Calculated properties

HSE06 hybrid DFT run on WCrFeAl (F-43m) (remark: doubtful: it includes the strain energy of another functional's geometry) finished: E_f = 0.39 eV atom⁻¹
DFT-LDA run on Au2AgZn (R-3m) (remark: doubtful: it includes the strain energy of another functional's geometry) finished: E_f = -0.08 eV atom⁻¹
OFR2 run on Th4N2Bi2SO (C222) finished: E_f = -1.83 eV atom⁻¹
DFT (PBEsol) run on NiAgAl2 (P4/mmm) finished: E_f = -0.38 eV atom⁻¹
DFT (PBEsol) run on Mg5CdSe6 (C2/m) finished: E_f = -1.12 eV atom⁻¹
DFT (PBEsol) run on CoWP2 (P63/mmc) finished: E_f = -0.62 eV atom⁻¹
HSE06 hybrid DFT run on MgCdSSe (Cm) finished: E_f = -1.13 eV atom⁻¹
HSE06 hybrid DFT run on Fe5Pt4Ni (Pmmm) (remark: doubtful: it includes the strain energy of another functional's geometry) finished: E_f = -0.43 eV atom⁻¹
r²SCAN+SOC run on WRh5 (Amm2) finished: E_f = -0.13 eV atom⁻¹
DFT-LDA run on Ba3Ag3Al2CdGe6 (F222) (remark: doubtful: it includes the strain energy of another functional's geometry) finished: E_f = -0.42 eV atom⁻¹
DFT (PBEsol) run on YZnAl (P-62m) finished: E_f = -0.48 eV atom⁻¹
r2SCAN meta-GGA run on Cd3Hg9S10Se2 (Pm) finished: E_f = -0.34 eV atom⁻¹
SevenNet-0 (machine-learned potential) run on Co8P8Te5Se3 (P1) finished: E_f = -0.40 eV atom⁻¹
DFT-LDA run on CrSeBr (P3m1) finished: E_f = -0.66 eV atom⁻¹
PET-OMAD-S (machine-learned potential) run on HfZrBiSb (P-3m1) finished: E_f = -0.43 eV atom⁻¹
HSE06 hybrid DFT run on TaSi2C3 (Cmc21) (remark: doubtful: it includes the strain energy of another functional's geometry) finished: E_f = -0.01 eV atom⁻¹
HSE06 hybrid DFT run on CdIn2SiAs4 (I-42m) finished: E_f = -0.29 eV atom⁻¹
rMS-RPBEl run on CrIr3 (Pm-3m) (remark: doubtful: it includes the strain energy of another functional's geometry) finished: E_f = -0.23 eV atom⁻¹
BEEF-vdW run on GeCr2VSe6 (R3) (remark: doubtful: it includes the strain energy of another functional's geometry) finished: E_f = -0.40 eV atom⁻¹
DFT (PBEsol) run on ScAl3Se4Te2 (C2) finished: E_f = -0.78 eV atom⁻¹
DFT (PBEsol) run on Tl2VCl5F (I4mm) finished: E_f = -1.35 eV atom⁻¹
r²SCAN+SOC run on Ti3Zn2Ga (P4/mmm) finished: E_f = -0.33 eV atom⁻¹
r2SCAN meta-GGA run on TbTlSe2 (R-3m) finished: E_f = -1.55 eV atom⁻¹
DFT (PBEsol) run on AgInBi (Immm) finished: E_f = 0.02 eV atom⁻¹
HSE06 hybrid DFT run on BaCa7Pb16 (Pm) finished: E_f = -0.38 eV atom⁻¹
HSE06 hybrid DFT run on MnReIr8 (P4/m) finished: E_f = -0.14 eV atom⁻¹
PET-OMat-S (machine-learned potential) run on Ba3Cu2Si4 (C2/m) finished: E_f = -0.35 eV atom⁻¹
OFR2 run on Ag3In (Pmmn) (remark: doubtful: it includes the strain energy of another functional's geometry) finished: E_f = -0.06 eV atom⁻¹
DFT (PBEsol) run on Mg3Y3Au2Ga (P-62m) finished: E_f = -0.62 eV atom⁻¹
PBEsol+D3(BJ) run on Sr3STeSe (P2/m) finished: E_f = -2.17 eV atom⁻¹
r²SCAN+D3(BJ) run on Sc2N (P63mc) finished: E_f = -1.47 eV atom⁻¹
HSE06 hybrid DFT run on LuTeH (P-6m2) finished: E_f = -1.21 eV atom⁻¹